When Al<sub>6</sub>WO<sub>12</sub>(101) (No. 1) is calculated with DFT (r2SCAN) (remark: may be polar), the surface energy γ is 1.75 J/m2.
We ran DFT (r2SCAN) on Sm<sub>3</sub>NbO<sub>7</sub> (No. 14) and found that its bulk modulus B<sub>0</sub> is 110 GPa.
When Tl<sub>5</sub>SrTiNbSe<sub>8</sub> (No. 7) is calculated with r2SCAN+rVV10, the magnetization M is 0.00 Bohr magnetons per atom.
We ran DFT (r2SCAN) on the (112) surface of Ca2YC6 (C2/m) and found that its electron work function is 2.84 eV.
We ran DFT (r2SCAN) on Li4MgZr15N20 (P4/m) and found that its ΔR between polarizations at 633 nm is 0 points, its avg. imaginary dielectric constant from band-to-band transitions (800–2500 nm) is 2.7, its volume-normalized absorption cross-section of a small spherical particle in water, averaged over λ = 700–1350 nm is 31.8 μm² per μm³ and its volume-normalized absorption cross-section of a small spherical particle in water, averaged over λ = 400–700 nm is 6.8 μm² per μm³.
When MgGa<sub>2</sub>GeN<sub>4</sub> (No. 121) (temperature: 300) is calculated with hybrid DFT (HSE06), the κ<sub>L</sub> along the highest-κ<sub>L</sub> direction (BTE, HSE06, 300 K) is 91.96 W/m·K, the average lattice thermal conductivity without isotope scattering at room temperature from the Boltzmann transport equation using HSE06 is 99.16 W/m·K, the four-phonon scattering fraction for heat-carrying phonons at room temperature (BTE, HSE06) is 2.2 %, the HSE06 BTE mean free path Λ<sub>50</sub> at 50% thermal conductivity accumulation at room temperature is 315.1 nm, the κ<sub>ph</sub>(300 K) along a from HSE06 Boltzmann transport calculations is 90.84 W/m·K and the HSE06-BTE κ<sub>l</sub> ∥ b at room temperature is 90.84 W/m·K.
We ran hybrid DFT (HSE06) on CuAuGa<sub>2</sub>Te<sub>4</sub> (No. 7) and found that its calculated smallest direct band-gap energy E<sub>g</sub>,dir is 0.92 eV.
When CaLu<sub>3</sub>CO<sub>3</sub> (No. 214) is calculated with DFT (r2SCAN), the minimum plasma energy over polarizations is 3.64 eV, the middle principal plasma frequency normalised by the highest is 1, the flat-surface absorptance averaged over the solar spectrum is 57 %, the luminous transmittance in daylight (200 nm film) is 6 %, the negative of the ratio of the real to the imaginary part of the permittivity at 555 nm is 0.00 and the reflectance (555 nm) is 10 %.
When BaPd<sub>4</sub>Sb<sub>4</sub>(021) (No. 63) is calculated with DFT (r2SCAN), the electron work function is 4.34 eV.
When TlBiZr2Se6 (R-3) is calculated with DFT (r2SCAN), the hole effective mass in the heaviest direction is 9.99 m₀, the energy separation to the next band at the valence band maximum is 0.29 eV, the smallest energy separation to the next band among states near the valence band maximum is 0.12 eV and the depth of the highest opposite-spin valence state below the valence band maximum is 0.00 eV.
We ran DFT (r2SCAN) on γ-magnesium silver antimonide(310) (remark: perhaps lowered by a distortion) and found that its surface energy γ is 0.69 J/m2.
When Mo<sub>2</sub>Tc(114) (No. 139) is calculated with r2SCAN+rVV10, the electron work function is 4.17 eV.
We ran DFT (r2SCAN) on FeNi<sub>2</sub> (No. 141) and found that its mean atomic volume is 10.9 Å³ per atom.
When Pt<sub>2</sub>TiO<sub>6</sub>(30-32) (No. 150) is calculated with r2SCAN+U, the surface energy γ is 1.69 J/m2.
When NaGeTe<sub>2</sub>(111) (No. 10) is calculated with DFT (r2SCAN) (remark: perhaps lowered by a distortion), the surface energy γ is 0.19 J/m2.
When Cs4Li3Fe2Cr3O16 (P3) is calculated with r2SCAN+U, the E<sub>form</sub> is -1.94 eV atom⁻¹.
When CaSn<sub>4</sub>Te<sub>5</sub> (No. 87) (temperature: 600, bands: hse06, carriers: electrons, doping: 19) is calculated with phonons at Γ and the response to a field (r2SCAN+rVV10), the effective polar optical phonon energy is 15 meV.
When CaLu<sub>2</sub>O<sub>4</sub>(100) (No. 227) is calculated with DFT (r2SCAN) (remark: may be polar), the surface energy γ is 1.69 J/m2.
We ran DFT (r2SCAN) on W<sub>6</sub>O<sub>15</sub>N (No. 10) (remark: the magnetic order is undecided) and found that its magnetization M is 0.01 Bohr magnetons per atom.
When CsTl2LaSeS2 (P21/m) is calculated with r2SCAN+rVV10, the E<sub>form</sub> is -1.41 eV atom⁻¹.
We ran the free ion's multiplets on praseodymium dihydride (No. 225) and found that its free-ion μ<sub>eff</sub> of the f ion at room temperature is 3.6 μB.
When the (114) surface of Be2SnSiP4 (I-4) is calculated with DFT (r2SCAN) (remark: may be polar), the surface energy γ is 1.19 J/m2.
We ran DFT (r2SCAN) on M′-type samarium tantalate and found that its mean atomic volume is 12.9 Å³ per atom.
We ran DFT (r2SCAN) on the (001) surface of Mg5Sc2O8 (I4/mmm) and found that its surface energy γ is 0.88 J/m2.